| crystal | symmetry | theory | result |
|---|---|---|---|
| Sr2CdP2 | Pmmn | r2SCAN | larger of the average electron and hole effective masses 0.35 mₑ |
| LiPdH | P4/mmm | PBEsol | net magnetization 0.00 Bohr magnetons per atom |